SevenNet-0 (machine-learned potential) predicts that Ca2PtAuP2 (P-6m2, hexagonal) (+4.5% biaxial strain in the (001) plane, other dimensions held) has a wavenumber of the lowest-lying optical phonon at the Brillouin zone centre (negative if imaginary) of 18.83 1/cm.
DFT (r2SCAN) gives Ti2SiGe (Pmmm, orthorhombic) a volume of 15 Å³ per atom.
hybrid DFT (HSE06) predicts that Al3Pt (Pm-3m, cubic) has a theoretical bandgap energy of 0.0 eV.
DFT-PBEsol gives Sn3Ge2SiN8 (R3m, rhombohedral) (at 6 GPa) a volume of 11 Å³ per atom.
DFT-PBEsol gives Na3LiH4Se4 (P1, triclinic) a heat of formation of -0.6 eV per atom.
PBEsol0 predicts that AlSe (aluminum monoselenide) (R-3m, rhombohedral) has a theoretical minimum vertical band gap of 3.523 eV.
DFT (r2SCAN) gives Hf2S (dihafnium sulfide) (P63/mmc, hexagonal) (+2.4% biaxial strain in the (10-10) plane) a wavenumber of the lowest-lying optical phonon at the Brillouin zone centre (negative if imaginary) of 71.51 1/cm.
hybrid DFT (HSE06) predicts that CsNa2RhCl6 (R-3, rhombohedral) (on the lattice of CsAg2RhCl6) has a theoretical minimum vertical band gap of 3.781 eV.